Simulation summary

Q: What does DD-RSH-CAM give for Be4SiC3N8 [C2, No. 5]?
A: The theoretical bandgap is 6.00 eV.

Q: What does vdW-DF-cx give for HfAlC2 [P4/mmm, No. 123] (+1.2% uniaxial deformation along [001])?
A: The atomic volume is 11.4 Å^3/atom.

Task: estimate the GGA-PBEsol result for CrCu5 [P4/mmm, No. 123] (lattice parameters set to CrNi5 values).
Answer: theoretical bandgap 0.00 eV

Q: What does HSE06 hybrid DFT give for Ga5AlN6 [Cmmm, No. 65] (-2% (001) biaxial strain)?
A: The theoretical bandgap is 2.00 eV.